DFT results

Calculations on LiNiP in P4/nmm (lattice parameters set to RhNiP values) with HSE06 yield a DOS near E_F (about ±0.2 eV) of 0.497 states/eV per atom.

Calculations on La3P2Se in C2/m with SevenNet-0 (machine-learned potential) yield an atomic volume of 28.0 Å3/atom.

With mBJ, we obtain for ScPdP in F-43m a theoretical lowest direct band-gap energy E_dir of 1.202 eV.

With r²SCAN, we obtain for Ta3Mo5 in Amm2 a theoretical bandgap energy of 0.00 eV.

With r²SCAN, we obtain for SrMgAg2In2 in P-3m1 ([1-100]–[0001] shear strain: +3%) a minimum optical phonon frequency ω_min at the Γ point (imaginary modes negative) of 50.24 1/cm.

Calculations on Sr2CuS3 in Immm with HSE12 yield a theoretical bandgap energy of 0.00 eV.

With LDA+SOC, we obtain for copper iron selenide (CuFeSe2) in P-4m2 (remark: not the ground state) a net spin moment of 0.78 μB/atom.

With SCAN0, we obtain for Ba3HfZr2O9 in P-3m1 ([0001]–[11-20] shear strain: +3.38%) a theoretical lowest direct band-gap energy E_dir of 6.052 eV.

With PBEsol, we obtain for Ba2CaO3 in Immm an atomic volume of 18.2 Å3/atom.

With CAM-B3LYP, we obtain for BiAlO3 in P4mm (at p = 20 GPa) a theoretical bandgap energy of 5.72 eV.

Calculations on VWCN in Pm with PBEsol yield an atomic volume of 9.4 Å3/atom.

Calculations on D019 Fe3Sn (uniaxial strain ε = -0.5% along [1-100]) with PET-OMat-S (machine-learned potential) (remark: without LO-TO splitting) yield a highest-frequency Γ mode without LO–TO splitting of 271 1/cm.